Computed values

WHfTiO6 in #149 by DFT-PBEsol -> formation energy per atom -2.7 eV atom⁻¹
B2NP in #122 by LAK -> formation energy per atom -0.4 eV atom⁻¹
Sn2PbSi5 in #111 by TPSS -> formation energy per atom 0.3 eV atom⁻¹
SiSbTe3 in #148 by DFT (LDA) -> formation energy per atom -0.1 eV atom⁻¹
Ta3Rh in #223 by DFT-HSE06 -> formation energy per atom -0.4 eV atom⁻¹
YSc3Al4Sn4 in Cm by DFT-PBEsol -> formation energy per atom -0.5 eV atom⁻¹
SrH2CdO2Cl2 in #156 by rev-vdW-DF2 -> formation energy per atom -1.7 eV atom⁻¹
Sn2OFI in Cmme by PBEsol+D3 (remark: doubtful: it includes the strain energy of another functional's geometry) -> formation energy per atom -1.5 eV atom⁻¹
Ca2TiSnO6 in Fm-3m by DFT-PBEsol -> formation energy per atom -2.7 eV atom⁻¹
Mg5Li in #189 by DFT (LDA) -> formation energy per atom 0.0 eV atom⁻¹
AlB3Sb2As2 in #8 by DFT (LDA) -> formation energy per atom 0.3 eV atom⁻¹
TiRu2 in #65 by DFT-PBEsol -> formation energy per atom -0.3 eV atom⁻¹
AgBSe2 in #122 by r2SCAN+D3(BJ) (remark: doubtful: it includes the strain energy of another functional's geometry) -> formation energy per atom -0.1 eV atom⁻¹
Ba2Cl5 in #72 by DFT-HSE06 -> formation energy per atom -2.2 eV atom⁻¹
CsAsH2 in Cm by DFT-PBEsol -> formation energy per atom -0.2 eV atom⁻¹
Zr3As4 in #220 by rSCAN (remark: doubtful: it includes the strain energy of another functional's geometry) -> formation energy per atom -1.1 eV atom⁻¹
CrV2ScN in #123 by DFT-HSE06 (remark: doubtful: the cells may be in different spin or electronic states, so their differences needn't come from the stated change) -> formation energy per atom -0.1 eV atom⁻¹
Sr2CaSnTe4 in #10 by AM05 -> formation energy per atom -1.3 eV atom⁻¹
Ti2Nb2CN3 in #38 by optB88-vdW (remark: doubtful: it includes the strain energy of another functional's geometry) -> formation energy per atom -1.2 eV atom⁻¹
I2BrF in #12 by HSE06+D3(BJ) -> formation energy per atom -0.7 eV atom⁻¹
Hf2TaNbC4 in I4/mmm by rMS-RPBEl (remark: doubtful: it includes the strain energy of another functional's geometry) -> formation energy per atom -0.8 eV atom⁻¹
VTi2S3Se3 in #156 by optB88-vdW (remark: doubtful: it includes the strain energy of another functional's geometry) -> formation energy per atom -1.2 eV atom⁻¹
InGa3P2Sb2 in #160 by PET-OMat-S (machine-learned potential) -> formation energy per atom -0.1 eV atom⁻¹
Cd8S5Te3 in P3m1 by r2SCAN+D3(BJ) -> formation energy per atom -0.7 eV atom⁻¹
Hf3NbCN3 in #156 by DFT-r2SCAN -> formation energy per atom -1.5 eV atom⁻¹
Zr2MnCo6Sn3 in #71 by DFT-PBEsol -> formation energy per atom -0.3 eV atom⁻¹
Hf2ZrS4Se2 in #156 by r2SCAN+D3(BJ) -> formation energy per atom -1.8 eV atom⁻¹
Bi3SbSe4Te2 in Cm by optB86b-vdW (remark: doubtful: it includes the strain energy of another functional's geometry) -> formation energy per atom -0.3 eV atom⁻¹
HfRuC in P-62m by DFT-HSE06 (remark: doubtful: it includes the strain energy of another functional's geometry) -> formation energy per atom -0.4 eV atom⁻¹
CoAu3 in #166 by OFR2 (remark: doubtful: it includes the strain energy of another functional's geometry) -> formation energy per atom 0.2 eV atom⁻¹
ordered Ba0.5Ca0.5S in #166 by DFT-PBEsol -> formation energy per atom -2.1 eV atom⁻¹
BePbGe2P4 in #82 by DFT-HSE06 -> formation energy per atom 0.1 eV atom⁻¹